Computed values

An ordered monolayer of the sulfonic acid C18H38O3S (R-SO3H → RSO3* + H*, R = octadecyl, H* on a surface anion) on Al<sub>2</sub>O<sub>3</sub>(0001) (α phase, clean surface) was studied in r2SCAN+rVV10 on rev-vdW-DF2 geometries (remark: not checked against measurements; a small difference, which magnifies errors), where its incremental reaction energy per added molecule (2.56 → 3.41 nm⁻², negative if exothermic) equals -5.0 eV and its incremental reaction energy per added molecule (3.41 → 5.11 nm⁻², negative if exothermic) equals -2.7 eV.